First-principles data

monoclinic Ir<sub>2</sub>PdNiSi<sub>2</sub>Ge<sub>2</sub> (#6)
functional: PW91
remark: doubtful: it includes the strain energy of another functional's geometry
mixing energy relative to Ir<sub>2</sub>PdNiSi<sub>4</sub> and Ir<sub>2</sub>PdNiGe<sub>4</sub> in the Pm structure: 38.80 meV/atom